r²SCAN+rVV10 predicts that monoclinic Sr2GaBiP [No. 11] has an occupied Bi 6p band center relative to the Fermi level of -2.49 eV, an occupation n_3p per P atom of 4.5 and an occupied P 3p band center relative to the Fermi level of -2.46 eV.

r2SCAN meta-GGA predicts that Sr3Rh7Si2 [R-3m] has an absorption cross section per unit volume of a small sphere in water from 400 to 700 nm of 21 μm²/μm³ and an absorption cross section per unit volume of a small sphere in water from 700 to 1350 nm of 4.2 μm²/μm³.

r²SCAN+U gives tetragonal NaCeCu2F8 [No. 97] a mean Bader basin volume V_Bader of Na of 8.2 Å^3, a mean Bader basin volume V_Bader of Ce of 16.4 Å^3, a mean Bader basin volume V_Bader of Cu of 10.5 Å^3 and a mean Bader basin volume V_Bader of F of 13.8 Å^3.

r2SCAN meta-GGA predicts that Sc2Pd5Au5 [C2/m] has a CIE L* of 79, an a* coordinate in CIELAB color space of 1, a b* value of -1 and a colour coordinate C* (CIELAB) of 1.

r2SCAN meta-GGA gives TiRhPtIn [I-4m2] a CIE L* of 78, an a* coordinate in CIELAB color space of 3, a b* value of 0.00 and a colour coordinate C* (CIELAB) of 3.

r2SCAN meta-GGA predicts that monoclinic Na2U2ZrS6 [No. 12] has a heat of formation of -1.78 eV atom⁻¹.

r²SCAN+U gives orthorhombic RaMoF5 [No. 19] an average Bader charge of Ra of 1.80 e, an average Bader charge of Mo of 2.14 e and an average Bader charge of F of -0.79 e.

r²SCAN shifted to the HSE06 gap predicts that orthorhombic Pb2PtO6 [No. 58] has a RI at 589 nm (along a) of 2.70, an index of refraction for b-polarized light (589 nm) of 3.39 and a refractive index n in the crystallographic c direction at λ = 589 nm of 2.86.